Simulation summary

1. clean tungsten (110) surface, H2 adsorbed on a full inhibitor layer of 1-hexyne (bound by BuCCH → C6H9* + ½ H2; 5.4 per nm²), in-plane cell area 1.48 nm²: RPBE//r²SCAN+rVV10 (remark: r2SCAN+rVV10 missed its lab check on layers' densities and losses) non-dissociative adsorption energy (negative if bound) 0.31 eV
2. clean ruthenium (0001) surface, reaction Ru(tmm)(CO)3 → Ru(tmm)(CO)2* + CO* (Ru(tmm)(CO)3 = tricarbonyl(trimethylenemethane)ruthenium) at a full inhibitor layer of acetone (bound by acetone → C3H5O* + ½ H2; 4.4 per nm²), less one molecule per cell,, 1.57 nm² supercell, gas pressure 10 Pa: transition-state theory on optB88-vdW//r²SCAN+rVV10 (remark: not checked against measurements; a lower path may exist; from a constrained structure, not a true saddle; the inhibitors move aside, over an unknown barrier; the rate leaves out the wait in a deeper state, so may be far too fast; the top may be a constrained point on the way into the layer; with estimated vibrations) log10 of the forward rate constant from the adsorbed state (s⁻¹) at 250 °C 5.8
3. clean TiN(100), reaction C2F3O2* → C2F3O* + O* at a full inhibitor layer of CF3COOH (bound by CF3COOH → C2O2F3* + ½ H2; 5.6 per nm²), in-plane cell area 1.78 nm²: optB88-vdW//r²SCAN+rVV10 (remark: r2SCAN+rVV10 missed its lab check on layers' densities and losses) activation energy barrier 2.56 eV
4. clean copper (111) surface, reaction Ru(tmm)(CO)3 → Ru(tmm)(CO)2* + CO* (Ru(tmm)(CO)3 = tricarbonyl(trimethylenemethane)ruthenium) at a full inhibitor layer of butylamine (bound by BuNH2 → C4H10N* + ½ H2; 6.1 per nm²), less one molecule per cell,, 1.48 nm² supercell, gas pressure 10 Pa: transition-state theory on rev-vdW-DF2//r²SCAN+rVV10 (remark: not checked against measurements; an unconfirmed saddle; with estimated vibrations) log10 of the forward rate constant from the adsorbed state (s⁻¹) at 250 °C -16.7, log10 of the back-reaction rate constant in s⁻¹ at 250 °C 11.4, log10(forward TOF / s⁻¹) at 250 °C, without the back reaction -27.0
5. amorphous HfO2 with 6.7 OH per nm², reaction C6H6N* + H2O → aniline + OH* at a full inhibitor layer of aniline (bound by aniline + OH* → C6H6N* + H2O; 4.2 per nm²), 1.19 nm² cell: ωB97M-V//r²SCAN+rVV10 (remark: r2SCAN+rVV10 missed its lab check on layers' densities and losses; one patch of a glass that a learned potential made) adsorbed-product state energy with respect to the isolated reactants -0.58 eV, ΔE, separated reactants → separated products -0.04 eV, E_des of the gaseous product 0.55 eV
6. Co native oxide surface model: wurtzite CoO(0001), 5.7 OH/nm², all bridging, reaction HfCl4 → HfCl3* + Cl* at a full inhibitor layer of butylphosphonic acid (bound by BuPO3H2 → PC4H10O3* + H*; 2.8 per nm²), in-plane cell area 1.40 nm²: HSE06-D3(BJ)//r²SCAN+rVV10 (remark: not checked against measurements; a higher saddle may lie on the way; from a constrained structure, not a true saddle) transition-state energy referenced to the reactants at infinite separation -1.06 eV, reaction barrier from the adsorbed state 0.53 eV, shift of the transition-state energy by the inhibitor, inhibited less uninhibited surface, each at its best site 1.90 eV
7. model native oxide of Mo: a-MoO₃, 4.1 OH nm⁻², HfCl4 adsorbed on a full inhibitor layer of pyridine (bound by pyridine → C5H4N* + H*; 2.0 per nm²), less one molecule per cell,, in-plane cell area 1.46 nm²: transition-state theory on HSE06-D3(BJ)//r²SCAN+rVV10 (remark: not checked against measurements; a better pose may have been missed; one patch of a glass that a learned potential made; with estimated vibrations) activation energy of non-dissociative desorption at 250 °C (Arrhenius) 1.68 eV, base-10 logarithm of the rate constant for desorption of the intact molecule in s⁻¹ at 150 °C -1.7, base-10 logarithm of the rate constant for desorption of the intact molecule in s⁻¹ at 250 °C 2.1, base-10 logarithm of the rate constant for desorption of the intact molecule in s⁻¹ at 350 °C 4.7
8. hydroxylated α-cristobalite SiO₂(101) (4.9 single silanols/nm²), Mo(CO)6 adsorbed, 1.63 nm² supercell, gas pressure 10 Pa: transition-state theory on ωB97M-V//r²SCAN+rVV10 (remark: not checked against measurements) common logarithm of the fraction of sites occupied by the intact molecule at equilibrium at 250 °C, disregarding reactions -8.1
9. bare Co(0001), reaction C2H5O* + H2 → EtOH + H* at a full inhibitor layer of ethanol (bound by EtOH → C2H5O* + ½ H2; 5.4 per nm²), 1.47 nm² cell, gas at 10 Pa: transition-state theory on optB88-vdW//r²SCAN+rVV10 (remark: r2SCAN+rVV10 missed its lab check on layers' densities and losses; a bond of the adsorbed molecule is much longer than in the gas; the loss may only thin the layer) lg(r_net / s⁻¹) per site, competing pathways excluded, T = 150 °C -4.5, lg(r_net / s⁻¹) per site, competing pathways excluded, T = 250 °C -3.1, lg(r_net / s⁻¹) per site, competing pathways excluded, T = 350 °C -2.1, lg(r_net / s⁻¹) per site, competing pathways excluded, T = 450 °C -1.4
10. clean molybdenum (110) surface, reaction MoF6 → MoF5* + F* at a full inhibitor layer of butanethiol (bound by BuSH → C4H9S* + ½ H2; 5.9 per nm²), in-plane cell area 1.54 nm²: optB88-vdW//r²SCAN+rVV10 (remark: not checked against measurements; the inhibitors move aside, over an unknown barrier; the top may be a constrained point on the way into the layer) transition-state energy referenced to the reactants at infinite separation 0.21 eV, shift of the transition-state energy by the inhibitor, inhibited less uninhibited surface, each at its best site 2.96 eV
11. amorphous Al₂O₃ with 7.2 × 10¹⁴ F atoms/cm², reaction Mo(PhEt)2 → Mo(PhEt)* + PhEt (Mo(PhEt)2 = bis(ethylbenzene)molybdenum), in-plane cell area 2.22 nm²: r²SCAN+rVV10 (remark: not checked against measurements; a structure isn't fully relaxed; one patch of a glass that a learned potential made; the slab has a lower form) adsorbed-product state energy with respect to the isolated reactants 1.01 eV, ΔE, separated reactants → separated products 1.68 eV, E_des of the gaseous product 0.67 eV